DFT results

When one Ne atom on free-standing monolayer 1H-MoS2 with a vacancy of one Mo and three of its S neighbours (cut from the upper face) (at the transition state for permeation) is calculated with HSE06-D3(BJ) on r2SCAN+rVV10 geometries (remark: the defect has reconstructed, with an atom moved to another site), the size of the largest atomic magnetic moment antiparallel to the main moment, integrated over its PAW sphere is 0.72 μ_B, the largest site-projected magnetic moment, absolute value within its PAW sphere is 0.72 μ_B and the calculated Γ-point energy gap E_g in a supercell with 77 sheet atoms is 1.25 eV.